wurtzite magnesium telluride, (10-10) facet, slab thickness = 7.9 Å
functional: PBEsol
avg. NN distance rNN: 2.720 angstrom
film thickness measured between the outermost atomic centers: 5.853 angstrom
shortest interatomic distance: 2.678 angstrom

rock-salt zirconium(III) nitride (Fm-3m), (001) facet, slab thickness = 15.9 Å
functional: r2SCAN
avg. NN distance rNN: 2.248 angstrom
film thickness measured between the outermost atomic centers: 13.84 angstrom
shortest interatomic distance: 2.153 angstrom

beta-wolfram, (111) facet, slab thickness = 6.9 Å
functional: PBEsol
avg. NN distance rNN: 2.594 angstrom
film thickness measured between the outermost atomic centers: 5.313 angstrom
shortest interatomic distance: 2.570 angstrom

purple gold (AuAl2), (110) facet, slab thickness = 6.4 Å
functional: PBE
avg. NN distance rNN: 2.619 angstrom
film thickness measured between the outermost atomic centers: 4.395 angstrom
shortest interatomic distance: 2.600 angstrom

NiCoGeSi (Pmc2_1), (010) facet, slab thickness = 5.9 Å
functional: PBE
avg. NN distance rNN: 2.268 angstrom
film thickness measured between the outermost atomic centers: 4.556 angstrom
shortest interatomic distance: 2.231 angstrom

Co (cobalt metal) (Fd-3m), (111) facet, slab thickness = 9.4 Å
functional: PBE
avg. NN distance rNN: 2.380 angstrom
film thickness measured between the outermost atomic centers: 7.452 angstrom
shortest interatomic distance: 2.255 angstrom

MoTiN2 (P-6m2), (11-20) facet, slab thickness = 5.8 Å
functional: PBE
avg. NN distance rNN: 2.017 angstrom
film thickness measured between the outermost atomic centers: 4.318 angstrom
shortest interatomic distance: 1.943 angstrom

D022 TiAl3 (I4/mmm), (100) surface, 5.7 Å film
functional: PBEsol
avg. NN distance rNN: 2.698 angstrom
film thickness measured between the outermost atomic centers: 3.868 angstrom
shortest interatomic distance: 2.656 angstrom